At the DFT-r2SCAN level, a TiN(001)/amorphous ZrO2/TiN(001) structure with its oxygen content raised by 5.2 atoms per nm² (interface 1) (remark: one small model of the interface) shows an areal density of N-Zr bonds from electrode to oxide of 1.7 per nm², a mean length of N-Zr bonds from electrode to oxide of 2.61 Å, an areal density of Ti-O bonds from electrode to oxide of 13.7 per nm² and a mean length of Ti-O bonds from electrode to oxide of 1.88 Å.